Q: What does r2SCAN+rVV10 give for a Pca2_1 ZrO2 (110) slab in vacuum (8 cation layers) (uncapped clean surfaces, c-axis polar) (remark: not checked against measurements)?
A: The mean cation–O bond length for 2-coordinate O at the surface is 2.01 Å, the mean Bader charge qB of μ_2-O at the surface is -1.26 e, the mean cation–O bond length for 3-coordinate O at the surface is 2.12 Å and the mean Bader charge qB of μ_3-O at the surface is -1.32 e.

Q: What does r2SCAN+rVV10 give for a freestanding Hf0.5Zr0.5O2 membrane with (112) faces and 8 cation layers, derived from the tetragonal P42/nmc polymorph (uncapped, 1×2 surface supercell, Hf and Zr each occupying every other cation plane, face indexed on a 3.6 × 3.6 × 5.2 Å lattice) (remark: not checked against measurements; the film left that phase as it relaxed, and what it became depends on the search)?
A: The mean cation–O bond length for 2-coordinate O at the surface is 2.00 Å, the mean Bader charge qB of μ_2-O at the surface is -1.26 e, the mean cation–O bond length for 3-coordinate O at the surface is 2.11 Å and the mean Bader charge qB of μ_3-O at the surface is -1.31 e.

Task: estimate the r2SCAN+rVV10 result for a freestanding (110)-oriented rutile TiO2 (P42/mnm) film 4 cation layers thick (cell: 2×1, cell area: 38 Å², H2O uptake: 2 per face per cell) (remark: not checked against measurements).
Answer: mean cation–O bond length for 2-coordinate O at the surface 1.86 Å, mean Bader charge qB of μ_2-O at the surface -1.11 e, mean cation–O bond length for 3-coordinate O at the surface 1.97 Å, mean Bader charge qB of μ_3-O at the surface -1.20 e, average bond length of surface H2O bonded to 1 metal atom 2.28 Å and average Bader charge on surface H2O species coordinated to 1 metal atom 0.03 e

Q: What does r2SCAN+rVV10 give for a free-standing (-111) film of 5 cation layers cut from monoclinic (P21/c) HfO2 (with 1 × (O added as a peroxide) on each face per 44 Å² cell) (remark: not checked against measurements)?
A: The mean cation–O bond length for 2-coordinate O at the surface is 1.97 Å, the mean Bader charge qB of μ_2-O at the surface is -1.21 e, the mean cation–O bond length for 3-coordinate O at the surface is 2.09 Å, the mean Bader charge qB of μ_3-O at the surface is -1.31 e, the mean cation–O bond length for 4-coordinate O at the surface is 2.20 Å and the mean Bader charge qB of μ_4-O at the surface is -1.35 e.